DFT results

Within HSE06, Mg2CuF8 (magnesium copper fluoride) in #12 is found to have an onset of strong absorption (10 per μm) of 2.046 eV, a reflectance at 589 nm of 21.47 %, a refractive index at 589 nm of 2.574, an extinction coefficient at 589 nm of 0.581, a refractive index at 193 nm of 0.445 and an extinction coefficient at 193 nm of 0.127.

Within r²SCAN+rVV10+SOC, a (10-10) slab of Pb2CdSe3 (lead cadmium selenide) in #164 (slab thickness = 10.9 Å) (remark: doubtful: it includes the strain energy of another functional's geometry) is found to have a surface energy of 0.5 J/m².

CrCo2 in Cmcm was studied in PET-OMat-S (machine-learned potential) (remark: without LO-TO splitting), where its top optical phonon equals 289 cm⁻¹.

Within HSE06, ordered Cd0.5Hg0.5Te0.5S0.5 in #9 is found to have an energy of mixing from CdHgS2 and CdHgTe2 in the I-42d structure of 19.73 meV/atom.